First-principles data

B1 La3 O9 Te1 (#173), hole carriers by r²SCAN with spin–orbit coupling (remark: The holes are so heavy that they may hop rather than move in bands, which the calculation assumes) → thermoelectric power at 600 K and a carrier density of 1e+18 cm⁻³ 861 μV/K, thermoelectric power at 600 K and a carrier density of 1e+19 cm⁻³ 662 μV/K, thermoelectric power at 600 K and a carrier density of 1e+20 cm⁻³ 464 μV/K, thermoelectric power at 600 K and a carrier density of 1e+21 cm⁻³ 269 μV/K
SbS2 (C2/m), holes by r²SCAN with spin–orbit coupling → thermoelectric power at 600 K and a carrier density of 1e+18 cm⁻³ 619 μV/K, thermoelectric power at 600 K and a carrier density of 1e+19 cm⁻³ 422 μV/K, thermoelectric power at 600 K and a carrier density of 1e+20 cm⁻³ 237 μV/K, thermoelectric power at 600 K and a carrier density of 1e+21 cm⁻³ 100 μV/K
Cu1 S1 Se1 Y1 (#156), hole carriers by r²SCAN with spin–orbit coupling → thermoelectric power at 600 K and a carrier density of 1e+18 cm⁻³ 625 μV/K, thermoelectric power at 600 K and a carrier density of 1e+19 cm⁻³ 428 μV/K, thermoelectric power at 600 K and a carrier density of 1e+20 cm⁻³ 243 μV/K, thermoelectric power at 600 K and a carrier density of 1e+21 cm⁻³ 107 μV/K
Mg$_2$InTaO$_6$ (magnesium indium tantalum oxide) (#146), hole carriers by r²SCAN with spin–orbit coupling → thermoelectric power at 600 K and a carrier density of 1e+18 cm⁻³ 825 μV/K, thermoelectric power at 600 K and a carrier density of 1e+19 cm⁻³ 627 μV/K, thermoelectric power at 600 K and a carrier density of 1e+20 cm⁻³ 429 μV/K, thermoelectric power at 600 K and a carrier density of 1e+21 cm⁻³ 236 μV/K
Ag2InAlSe4 (I-4), holes by HSE06 with spin–orbit coupling → thermoelectric power at 600 K and a carrier density of 1e+18 cm⁻³ 657 μV/K, thermoelectric power at 600 K and a carrier density of 1e+19 cm⁻³ 460 μV/K, thermoelectric power at 600 K and a carrier density of 1e+20 cm⁻³ 274 μV/K, thermoelectric power at 600 K and a carrier density of 1e+21 cm⁻³ 125 μV/K
Ba2 H7 O7 Tl1 (#15), mobile electrons by HSE06 with spin–orbit coupling → thermoelectric power at 600 K and a carrier density of 1e+18 cm⁻³ -499 μV/K, thermoelectric power at 600 K and a carrier density of 1e+19 cm⁻³ -304 μV/K, thermoelectric power at 600 K and a carrier density of 1e+20 cm⁻³ -130 μV/K
Ge1 Li2 O3 (#36), hole carriers by HSE06 with spin–orbit coupling → thermoelectric power at 600 K and a carrier density of 1e+18 cm⁻³ 854 μV/K, thermoelectric power at 600 K and a carrier density of 1e+19 cm⁻³ 655 μV/K, thermoelectric power at 600 K and a carrier density of 1e+20 cm⁻³ 457 μV/K, thermoelectric power at 600 K and a carrier density of 1e+21 cm⁻³ 262 μV/K
Ba1 C2 Mg1 O6 (#167), mobile electrons by HSE06 with spin–orbit coupling → thermoelectric power at 600 K and a carrier density of 1e+18 cm⁻³ -608 μV/K, thermoelectric power at 600 K and a carrier density of 1e+19 cm⁻³ -411 μV/K, thermoelectric power at 600 K and a carrier density of 1e+20 cm⁻³ -226 μV/K, thermoelectric power at 600 K and a carrier density of 1e+21 cm⁻³ -82 μV/K